Simulation summary

[band alignment (HSE06, as a correction to r2SCAN+rVV10)] Cd3Te2S (Imm2), (100) surface, against: TiO2: CBO with respect to rutile TiO2 (HSE06, lowest-energy surface) = 0.49 eV, hole barrier height from rutile TiO2 (HSE06) = -2.46 eV, min(CBO, VBO) with respect to rutile TiO2 (HSE06) = -2.46 eV
[band alignment (HSE06, as a correction to r2SCAN+rVV10)] cubic Sr4Ta6O19 (I23, No. 197), (100) facet (remark: about 0.6 eV more on a face of like energy): CBO with respect to rutile TiO2 (HSE06, lowest-energy surface) = 0.74 eV